Computed values

We ran PBEsol ΔSCF on HSE06 geometries on a Ga atom (bonded to 4 O at 1.82 to 1.88 Å; 2.7 Å from the defect's centre; 5.8 Å into the amorphous InGaZnO4 from the other interface) at an O vacancy (charge +2; 6.5 Å into the amorphous InGaZnO4 from the interface) in a stack of amorphous HfO2 on amorphous InGaZnO4 (remark: atoms' shifts narrowly missed their lab check; one small model of the interface) and found that its defect-induced shift in the Ga 2p binding energy of the same atom is 0.39 eV, its Ga 2p chemical shift due to initial-state effects, relative to the same atom in the defect-free system is 0.43 eV and its screening part of the defect-induced Ga 2p core-level shift (same atom, with vs. without the defect) is -0.04 eV.